With LDA, we obtain for BaAlGaB₂O₇ in R3 (remark: doubtful: it includes the strain energy of another functional's geometry) a mixing energy relative to BaGa₂B₂O₇ and BaAl₂B₂O₇ in the R32 structure of -2.778 meV per atom.